DFT results

- bare Si(100), with buckled dimers (p(2×2)) versus dried amorphous SiO2, with strained, exposed Si and 1.4 free OH per nm², initial uptake of methylsilane with no inhibitor, gas-phase precursor at a pressure of 10 Pa: transition-state theory on r2SCAN+rVV10 (no better than guessing on published processes) (remark: this method missed its lab check on sticking probabilities; first steps on ideal surfaces, not a film's selectivity; one patch of a glass that a learned potential made; the slab has a lower form; this approach missed its lab check on selectivity; uptake on bare Si may be too low) log10 of the uptake rate on bare Si over that on dried SiO2 (400 °C) 3.3